Computed values

r²SCAN-D4/SMD//B3LYP-D4 run on reaction of H3O⁺(aq) with the SnO2 model cluster Sn(OH)3-OSn(OH)3 that hydrolyzes the Sn–O bond, 3 additional explicit water molecules, 1 M etchant, hydrolysis (remark: this method missed its lab check; the metal has fewer neighbors than in many solids, so may react far more easily than its film; the metal may hold too few waters; ωB97M-V's barriers on metals are below measured ones; forms with a further bridge, which can be much lower, were left out) finished: maximum Gibbs energy rise from the reactants or any minimum to a later transition state at 25 °C = 44.6 kJ mol⁻¹, log10 of the Eyring rate constant per bond (s⁻¹) at 25 °C and 1 M etchant = 5.0
ωB97M-V/SMD//B3LYP-D4 run on reaction of H3O⁺(aq) with the SiO2 model cluster Si(OH)3-OSi(OSiH3)3 that hydrolyzes the Si–O bond, explicit solvation by 3 further H2O, 1 mol dm⁻³ etchant, by an associative mechanism (remark: this method missed its lab check; probably too high, as the hydronium must stay beside the bond) finished: maximum Gibbs energy rise from the reactants or any minimum to a later transition state at 25 °C = 86.2 kJ mol⁻¹, log10 of the Eyring rate constant per bond (s⁻¹) at 25 °C and 1 M etchant = -2.3, log10 of the bimolecular Eyring rate constant per bond (L mol⁻¹ s⁻¹, 25 °C, dilute limit) = -2.3